Formula	Symmetry	Functional	Result
monoclinic Cl4CoCsK	P21/m	r2SCAN+U+rVV10	average partial charge on cesium by Bader partitioning 0.88 e; average partial charge on potassium by Bader partitioning 0.87 e; average partial charge on cobalt by Bader partitioning 1.18 e; average partial charge on chlorine by Bader partitioning -0.73 e
orthorhombic GeMgZr	Pnma	r2SCAN	real dielectric function ε1(633 nm) 4.9; imaginary part of the dielectric constant at a wavelength of 633 nm 18